DFT results

Calculations on TiSn2PtS8 [Cm] with HSE06 (remark: doubtful: it includes the strain energy of another functional's geometry) yield a ΔEf of -0.64 eV atom⁻¹.

With LDA, we obtain for NaAgGa2Te4 [I-42m, tetragonal] (remark: doubtful: it includes the strain energy of another functional's geometry) a ΔEf of -0.29 eV atom⁻¹.

With r2SCAN, we obtain for TiTa4Mn5 [P4/mmm] a ΔEf of -0.14 eV atom⁻¹.

With r2SCAN, we obtain for Au2CdSiSe4 [Pmn21, orthorhombic] a ΔEf of -0.33 eV atom⁻¹.

Calculations on YPd2Zn [Pmma, orthorhombic] with LDA (remark: doubtful: it includes the strain energy of another functional's geometry) yield a ΔEf of -0.65 eV atom⁻¹.

Calculations on Sr2Ca2PBiO [I4mm, tetragonal] with PBEsol yield a ΔEf of -1.66 eV atom⁻¹.

With LDA, we obtain for Ta2Mo3C2N3 [P3m1, trigonal] (remark: doubtful: it includes the strain energy of another functional's geometry) a ΔEf of -0.80 eV atom⁻¹.

Calculations on AgAuAl [Amm2, orthorhombic] with r2SCAN yield a ΔEf of -0.20 eV atom⁻¹.

Calculations on LaCu2Ga [P63/mmc, hexagonal] with PBEsol yield a ΔEf of -0.32 eV atom⁻¹.

With LAK, we obtain for VPtAl [P63/mmc, hexagonal] a ΔEf of -0.77 eV atom⁻¹.

Calculations on Ti3Ni2Al [P4/mmm, tetragonal] with TM (remark: doubtful: it includes the strain energy of another functional's geometry) yield a ΔEf of -0.34 eV atom⁻¹.

With PBEsol, we obtain for Nb2CoSi3 [Cmmm] a ΔEf of -0.41 eV atom⁻¹.